Calculated properties

With r2SCAN, we obtain for a Zn atom (neighbours O at 1.85, 1.89 and 1.91 Å; nearest metal Ga at 2.89 Å; 4.3 Å from the defect) at an O vacancy (charge +1; the missing O was bonded to 3 Ga; nearest metals Ga at 1.9 Å, Ga at 2.1 Å, Ga at 2.4 Å, Ga at 2.8 Å and Zn at 3.1 Å) in amorphous Ga-Zn oxide (Ga:Zn = 2:1) (remark: a learned potential made the glass; this form is never the stable one in HSE06) an integrated s spin density within the atom's PAW sphere of 0.004 electrons, a l = 1 projected spin population in the atom's PAW augmentation sphere of 0.002 electrons and a d-projected spin population within the atomic PAW sphere of 0.001 electrons.
With r2SCAN+rVV10, we obtain for a lone Au atom adsorbed on Cl-covered Si(100)-2×1 (two Cl per dimer, one on each Si atom) a shortest distance to an Si atom at the transition state of the lowest-barrier hop of 2.50 Å, a height above the topmost atom of the clean surface at the saddle point of the lowest-barrier hop of -1.57 Å, a q_Bader at the saddle point of the easiest hop of -0.27 e and an absolute value of the Hirshfeld-projected spin moment on the adatom, easiest-hop TS of 0.32 Bohr magnetons.
With optB88-vdW//rev-vdW-DF2, we obtain for ZrSi₂(011) surface (Cmcm) (outer planes as cut: Si/Zr/Si2/Zr at depths of 0.0/0.2/0.7/1.2 Å, axes: 3.7 × 14.8 × 3.7 Å) (remark: not checked against measurements; the surface reconstructs far from this termination) a surface formation energy of 1.96 J m⁻².
With harmonic transition-state theory on r2SCAN+rVV10//rev-vdW-DF2, we obtain for Ti(NH₂)Cl₂(ads) → Ti(NH₂)Cl(ads) + Cl(ads) on TiN(100) with mixed N/Ti termination (remark: the same calculation in rev-vdW-DF2 missed its lab check on barriers) a log10 k_fwd (s⁻¹) at 200 °C of 4.3, a log10 k_fwd (s⁻¹) at 300 °C of 5.8, a log10 k_fwd (s⁻¹) at 400 °C of 6.8 and a log10 k_b (s⁻¹ per site, unit coverages) at 300 °C of 10.3.
With DD-RSH-CAM, we obtain for oxygen-site phosphorus in rhombohedral LiNbO₃ (R3c) a nearest-neighbour distance d_NN of P (neighbour: O), charge +5 of 1.50 Å, a displacement of P from the lattice site in charge state +5 of 1.46 Å, a nearest-neighbour distance d_NN of P (neighbour: O), charge +3 of 1.60 Å, a displacement of P from the lattice site in charge state +3 of 1.42 Å, a nearest-neighbour distance d_NN of P (neighbour: Nb), charge -1 of 2.25 Å and a displacement of P from the lattice site in charge state -1 of 0.40 Å.
Calculations on intact adsorbed HNEtMe on amorphous Al₂O₃ with a surface OH density of 7.2 nm⁻² (coverage 0.90 × 10¹⁴ cm⁻²) with r2SCAN on r2SCAN+rVV10 geometries (remark: one small patch, and a learned potential made the glass; the surface is metastable, as it has a lower form) yield a ΔE_vac relative to the adsorbate-free surface of -0.60 eV.
Calculations on the gas-phase dissociative electron attachment e⁻ + Ge(OMe) → Ge⁻ + OCH3 with CCSD(T)//ωB97X-D3(BJ) (remark: not checked against measurements) yield a 0 K thermochemical threshold energy of 2.43 eV.
Calculations on the reaction O-H* + Hf(NMe2)4 → O-Hf(NMe2)3* + HNMe2 (first ligand exchange) on AlN(101̄0), outermost Al atoms each bonded to one OH, outermost N atoms each bonded to one H (0.93 nm² slab cell) with r2SCAN+rVV10 (remark: not checked against measurements) yield a reactant adsorption energy (negative if bound) of -1.39 eV, a reaction energy from separated reactants to separated products of -1.55 eV, a reaction energy ΔE, separated reactants → separated products, at the most favorable site found of -1.82 eV, a product-complex energy relative to the separated reactants (products adsorbed, not yet desorbed) of -2.73 eV and an energy of desorption of the gaseous product of 1.18 eV.
Calculations on the reaction O-H* + SiH2I2 → O-SiH2I* + HI (first ligand exchange) on amorphous SiO₂ with a surface OH concentration of 4.1 per nm² (1.45 nm² slab cell) with ωB97M-V//r2SCAN+rVV10 (remark: r2SCAN+rVV10 missed its lab check on barriers; one patch of a glass that a learned potential made) yield an E_a from the adsorbed state of 0.98 eV, a transition-state energy relative to the separated reactants of 0.23 eV, a reverse activation energy from the adsorbed products of 0.89 eV and an energetic span of the reaction path, desorption included (largest rise from any state to a later one) of 0.98 eV.
Calculations on [Si(C₆H₄NO₂)(OH)₄]⁻ in aqueous solution (octahedral, singlet, ligand bound by 1 carboxyl O and 1 ring N; ligand, in any protonation state: picolinate) with B3LYP-D4/C-PCM with no outer waters yield a r(Si–O_carboxyl) of 1.913 Å, a bond length d(Si–N) to the ligand's ring donor atom of 2.083 Å, a shortest Si–O(hydroxide) distance of 1.730 Å and a maximum Si–OH bond distance of 1.751 Å.
Calculations on C on P's site in zinc-blende InP (F-43m) with r2SCAN+rVV10 with HSE06 band edges + a hydrogenic model with r2SCAN's band mass (remark: this method missed its lab check) yield a (0/-1) charge transition level above the VBM of 0.04 eV and a (0/-1) charge transition level below the CBM of 1.37 eV. When InP (F-43m) is measured, the defect level above the valence band is 0.04 eV (for C, acceptor) and the defect level above the valence band is 0.041 eV (for C, acceptor).
With HSE06 on r2SCAN+rVV10 geometries, we obtain for the polar Pca2₁ phase of Hf₀.₅Zr₀.₅O₂ with 6.25 cat.% Ce (epitaxially strained to the (001) plane of the polar phase at +2% biaxial strain, in its own lowest-energy orientation, single Hf₁₅Zr₁₅Ce₂O₆₄ SQS) (remark: not checked against measurements) a calculated E_g (counting any defect levels) of 3.92 eV.
Calculations on the L12 Al₃Sc Σ5 (210)[001] symmetric tilt boundary with Mg replacing Al (2.68 solutes per nm² of boundary) with LAK + Landauer transport (remark: the same calculation in r2SCAN missed its lab check on pure metals' clean boundaries; may not be converged) yield an excess specific resistance relative to the clean boundary of 0.26 fΩ m², a resistance-area product of 1.83 fΩ m², an average electron reflection coefficient of 51.2 % and an area-normalized Landauer conductance of 0.2805 ×10¹⁵ S/m².
Calculations on the step in which adsorbed MoI₄ and adsorbed SiI₃ react to give adsorbed MoI₃ and adsorbed SiI₄ on Si-terminated tetragonal MoSi₂(112) with harmonic transition-state theory on rev-vdW-DF2 (remark: this method missed its lab check on barriers; close to its periodic image, so may depend on the cell's size; only an estimate, as no saddle converged) yield a 200 °C forward rate constant per site at unit coverages, log10(k/s⁻¹) of 7.5, a 300 °C forward rate constant per site at unit coverages, log10(k/s⁻¹) of 8.5 and a 400 °C forward rate constant per site at unit coverages, log10(k/s⁻¹) of 9.2.
With r2SCAN, we obtain for the undissociated screw dislocation in SiC (F4̄3m) (b = 1/2⟨110⟩, ξ ∥ ⟨110⟩, most favourable core geometry identified, periodic array of dipoles with cores spaced 15 Å) (remark: not checked against measurements) a smallest Si-C bond distance in the core region of 1.82 Å, a longest Si–C bond length in the core of 2.03 Å, a length of the C-C bond in the dislocation core of 1.72 Å and a length of the Si-Si bond in the dislocation core of 2.38 Å.
With RPBE//PBE0-D3(BJ), we obtain for the gas-phase reaction Cu(dmap)2 → Cu(CH3N(CH2)CH2CH(CH3)O) + Hdmap (Hdmap: 1-dimethylamino-2-propanol, dmap: 1-dimethylamino-2-propoxide) (remark: not checked against measurements) a Δ_rH(298 K) of 116.4 kJ/mol.
Calculations on the magnesium–selenium neutral-atom pair in isolation (most stable electronic state found, E = 0 for the dissociated atoms) with scalar-relativistic ωB97M-V (remark: not checked against measurements) yield an interatomic potential energy U(r) at r = 0.2 Å of 7820.6 eV, an interatomic potential energy U(r) at r = 0.25 Å of 4916.6 eV, an interatomic potential energy U(r) at r = 0.3 Å of 3219.0 eV, an interatomic potential energy U(r) at r = 0.35 Å of 2182.0 eV, an interatomic potential energy U(r) at r = 0.4 Å of 1531.0 eV and an interatomic potential energy U(r) at r = 0.45 Å of 1111.6 eV.
With DD-r2SCAN, we obtain for gallium-site antimony in hexagonal GaN (total magnetization (μB): 0 for q = +2, 1 for q = +1) (remark: such values missed their lab check) a reorganization energy in charge state +2, from the optimized geometry of charge state +1 of 0.96 eV, a S_HR in charge state +2, from the geometry of charge state +1 of 20, an effective phonon energy ħΩ in charge state +2, along the +2/+1 configuration coordinate of 44 meV, an effective phonon energy ħΩ in charge state +1, along the +2/+1 configuration coordinate of 38 meV and a 0 K emission peak width (FWHM) for capture of a VBM hole by the +1 charge state of 0.52 eV.
With CCSD(T)//ωB97X-D3(BJ), we obtain for the gas-phase dissociative ionization e⁻ + PdMe → Pd⁺ + CH3 + 2 e⁻ (remark: not checked against measurements) a 0 K thermochemical threshold energy of 10.13 eV.
Calculations on an N atom (in C6H18N3Zr; bonded to 2 C and Zr, and to Zr of the surface; N-C 1.46 to 1.47 Å, N-Zr 2.22 Å, N-surface Zr 2.37 Å) of reacted Zr(NMe2)4 (split into C6H18N3Zr (on O and Zr) and C2H6N (on Zr)) on ZrO₂(1̄11) (monoclinic, clean surface) (coverage 0.75 × 10¹⁴ cm⁻²) with PBEsol ΔSCF on r2SCAN+rVV10 geometries (remark: not checked against measurements; other products may be lower) yield a N 1s CLS (reference: N coordinated to 2 C and 1 Zr in a free Zr(NMe2)4 molecule) of 0.00 eV.
With DLPNO-CCSD(T)/CBS//B3LYP-D4 plus ωB97M-V/SMD solvation with no outer waters and a literature proton hydration energy, we obtain for the aqueous equilibrium [SbCl3(OH)]⁻ + Cl⁻ + H⁺ ⇌ [SbCl4(H2O)]⁻ (remark: not checked against measurements, and ωB97M-V/SMD's mean absolute error on binding constants is 8.1 log units) a log K value for the reaction at 25 °C of 5.0.
With HSE06, we obtain for titanium-site gadolinium in rutile (TiO₂) (remark: not checked against measurements) a most positive stable charge of 1 e and a lowest stable defect charge state of -1 e.
Calculations on hafnium-site rhodium in monoclinic HfO₂ (most stable geometry for each charge state) with HSE06 (remark: not checked against measurements) yield a V_rel (q = 0) of -1.9 Å3.
With RPBE//r2SCAN+rVV10, we obtain for the reaction OH* + MeSO3H → O3SMe* + H2O (surface group's replacement) on hydroxylated bixbyite In2O3(111), with 3.4 bridging OH per nm² (1.78 nm² cell) (remark: not checked against measurements) a reaction energy ΔE, separated reactants → separated products, at the most favorable site found of -0.82 eV.
With scalar-relativistic r2SCAN, we obtain for the silicon–osmium neutral-atom pair in isolation (lowest state found, repulsive part of V(R), classical collision of moving Si with stationary Os, lab-frame projectile energy) (remark: not checked against measurements) a S_n at 115 eV of 99.6 eV Å², a S_n at 344 eV of 187 eV Å², a S_n at 1148 eV of 328 eV Å² and a S_n at 3443 eV of 501 eV Å².
With LAK on r2SCAN geometries, we obtain for an O atom (bonded to 1 Ga and 2 Zn; 2.69 Å from the defect) at an O vacancy holding one H (charge -1; as H on metal; the missing O was bonded to 3 Ga; nearest metals Ga at 1.5 Å, Ga at 1.7 Å, Ga at 2.1 Å, Ga at 3.2 Å and Ga at 3.4 Å) in amorphous Ga-Zn oxide (Ga:Zn = 5:1) (remark: such values missed their lab check; a learned potential made the glass; metals trap two of the electrons, and in HSE06 such forms are almost never as stable as charge +1) a ¹⁷O quadrupole coupling constant (C_Q) of 4.45 MHz.
With one-shot HSE06 on r2SCAN+rVV10 orbitals and geometries, we obtain for a free-standing (101) slab of tetragonal (P42/nmc) Hf₀.₅Zr₀.₅O₂ with 5 cation layers (indices based on a 3.6 × 3.6 × 5.2 Å unit cell, alternating Hf/Zr layers, 1 substitution(s) of 2 F for one O per 45 Å² on each side) (remark: not checked against measurements) a surface formation energy (mean of both faces, relative to the crystal and free HF and H2O at 0 K) of 0.30 J m⁻², a relative energy (references: monoclinic P21/c bulk, free HF and free H₂O, 0 K) of 210.8 meV per cation, a parent bulk phase energy with the monoclinic (P21/c) bulk set to zero of 125.9 meV per cation, a surface reaction energy for HF on the bare film, per O swapped for 2 F with H₂O eliminated (negative if downhill) of -2.471 eV and an IP − IP_bare (each from the bulk valence band edge and averaged over both faces) of 0.78 eV.
Calculations on CH adsorbed on Rh(111) already carrying 7.9 O adatoms per square nanometre (simulation cell of 1.01 nm² in the surface plane) with RPBE//rev-vdW-DF2 (remark: the same calculation in rev-vdW-DF2 missed its lab check on clean surfaces; the layer rearranges into a higher form than its reference, and a lower one may exist; the search may have missed a lower arrangement of the layer) yield a formation energy w.r.t. CH₄(g) + H₂(g) of 1.88 eV and a shift in adsorption energy vs. the clean surface (positive if weaker) of 0.86 eV.
With PBE0-D3(BJ)//ωB97X-D3(BJ), we obtain for gaseous TaI3 (name: tantalum triiodide) (remark: not checked against measurements; a ground state's spin is unsure) an ionisation energy (vertical) of 7.08 eV, an adiabatic ionization energy (AIE) of 6.99 eV and an adiabatic electron affinity of 1.96 eV.
With r2SCAN, we obtain for a Zn atom (neighbours O at 1.90, 1.91 and 2.17 Å; H at 1.70 Å; nearest metal In at 3.11 Å; 1.7 Å from the defect) at an O vacancy holding two H (charge +2; as one H on metal and a hydroxyl; the missing O was bonded to 1 In, 2 Ga and 1 Zn; nearest metals Zn at 1.8 Å, In at 2.0 Å, Ga at 2.4 Å, Ga at 2.8 Å and Ga at 3.2 Å) in a-In–Ga–Zn–O with cation ratio In:Ga:Zn = 1:2:1 (remark: such values missed their lab check; a learned potential made the glass; includes a lasting rearrangement of the glass) a C_Q(⁶⁷Zn) of -26.8 MHz and a quadrupole asymmetry parameter η of 0.73.
Calculations on Sr-doped polar orthorhombic ZrO₂ (Pca2₁) with Sr on 6.25% of cation sites and charge-compensating vacancies on 3.12% of O sites (film orientation (111), 0% biaxial strain, Zr₃₀Sr₂O₆₂ simulation cell, one quasi-random structure) with PBEsol (remark: not checked against measurements) yield a calculated E_g (counting any defect levels) of 3.50 eV.
With r2SCAN ΔSCF on r2SCAN+rVV10 geometries, we obtain for a surface Si atom (bonded to H and Ge, and to 2 O of the adsorbate; 0.9 Å above the adsorbate-free surface's top heavy atom) beside reacted RuO4 (split into O3Ru (on Ge and Si) and O (on Si)) on Si0.5Ge0.5(100)-(2×1), with one H on each dimer atom (coverage 0.82 per nm²) (remark: its lab check passed, but had no case like this; one random arrangement of the alloy; other products may be lower) a Si 2p3/2 core ionization energy (relative to the vacuum level of the surface with no adsorbate, calibrated using one experimental peak) of 105.57 eV, a Si 2p3/2 binding energy shift relative to the substrate peak of 1.61 eV, an initial-state component of the Si 2p3/2 binding energy shift with respect to the substrate line of 0.48 eV and a final-state (screening) contribution to the Si 2p3/2 binding energy shift from the substrate line of 1.13 eV.